Computed values

Compound	Case	Functional	Remark	Result
amorphous indium gallium zinc oxide with an atomic ratio of In:Ga:Zn = 1:1:2	O atom (bonded to 3 In and 1 Zn at 1.90 to 2.52 Å), pristine structure from quench run 8	r²SCAN	such values missed their lab check; a learned potential made the glass	C_Q (e²qQ/h) of ¹⁷O -2.11 MHz; η (EFG) 0.81
a-GaZnO (Ga:Zn = 2:1)	O atom (bonded to 2 Ga and 1 Zn at 1.80 to 1.95 Å), pristine structure from quench run 4	HSE06 on r2SCAN geometries	such values missed their lab check; a learned potential made the glass	C_Q (e²qQ/h) of ¹⁷O 5.85 MHz
a-InZnO (In:Zn = 1:5)	O atom (bonded to 1 In and 3 Zn; 3.94 Å from the defect) at an O vacancy holding one H (charge +1; as H on metal; the missing O was bonded to 1 In and 3 Zn; nearest metals Zn at 2.1 Å, Zn at 2.2 Å, Zn at 2.4 Å, In at 2.4 Å and Zn at 3.1 Å)	LAK on r2SCAN geometries	such values missed their lab check; a learned potential made the glass; the sign means little, as η is near 1	C_Q (e²qQ/h) of ¹⁷O 2.63 MHz
amorphous indium gallium zinc oxide with an atomic ratio of In:Ga:Zn = 1:4:1	O atom (bonded to 1 In and 2 Ga; 3.40 Å from the defect) at an O vacancy holding one H (charge +1; as H on metal; the missing O was bonded to 2 Ga and 1 Zn; nearest metals Zn at 1.6 Å, Ga at 1.7 Å, Ga at 3.1 Å, Ga at 3.1 Å and Ga at 3.3 Å)	r²SCAN	such values missed their lab check; a learned potential made the glass	C_Q (e²qQ/h) of ¹⁷O 3.64 MHz; η (EFG) 0.69